Zr₂CN (P4/mmm) | SevenNet-0 (machine-learned potential) | enthalpy of mixing ΔH_mix from the Fm3̄m end members ZrN and ZrC -53.13 meV per atom
Zr₃CN₂ (Immm) | WC (remark: doubtful: it includes the strain energy of another functional's geometry) | enthalpy of mixing ΔH_mix from the Fm3̄m end members ZrN and ZrC -38.46 meV per atom
Zr4CN3 (Pm-3m) | DFT-PBE (remark: doubtful: it includes the strain energy of another functional's geometry) | enthalpy of mixing ΔH_mix from the Fm3̄m end members ZrN and ZrC -29.03 meV per atom
Zr4C3N (Pm-3m) | DFT-PBE (remark: doubtful: it includes the strain energy of another functional's geometry) | enthalpy of mixing ΔH_mix from the Fm3̄m end members ZrN and ZrC -42.88 meV per atom